r2SCAN+rVV10 run on a free-standing (0001) film of 6 cation layers cut from wurtzite (P63mc) AlN, 2×2 cell, with 2 × (OH⁻ added on the positive face and H⁺ added on the negative face) per 33 Å² cell (remark: not checked against measurements; includes the effect of the field from its faces' net charge) finished: excess stress per surface in the direction of the 6.20 Å cell edge (positive values tensile) = -0.56 N/m, surface excess stress per side of the slab, at right angles to the 6.20 Å cell axis (negative if compressive) = -2.49 N/m, abs. excess shear stress (per face, along the 6.20 Å cell axis) = 0.11 N/m